PBEsol on HSE06 geometries predicts that a pair made of interstitial Mn and an Au substitutional (Mn_i–Au_Si) in Si (charge +1, spin 3/2, about C3v symmetry, nucleus: Si with 4 Si at 2.35 to 2.42 Å and 1 Mn at 2.77 Å, 2.77 Å from the atom with the most spin, mean of 3 alike) (remark: may be spin-contaminated; sensitive to the k-mesh) has a ∫(ρ↑ − ρ↓) dV over the atom's Voronoi cell of 0.031 electrons.

HSE06 gives a pair made of Ti replacing Hf and Lu replacing Hf (Ti_Hf–Lu_Hf) in monoclinic HfO2 (charge 0, spin 1/2, about C1 symmetry, nucleus: Hf with 7 O at 2.04 to 2.27 Å, 2.27 Å from the atom with the most spin) a ∫(ρ↑ − ρ↓) dV over the atom's Voronoi cell of -0.010 electrons, a p-orbital spin population in the atom's PAW sphere of -0.001 electrons and an integrated d spin density inside the atomic PAW sphere of -0.010 electrons.